First-principles data

## RuCs2F2IBr3 [No. 42]
HSE06 results
remark: doubtful: the cell and its end members may not have kept one structure
enthalpy of mixing ΔH_mix from the I4/mmm end members Cs2RuF2Br4 and Cs2RuF2I4: 4.220 meV per atom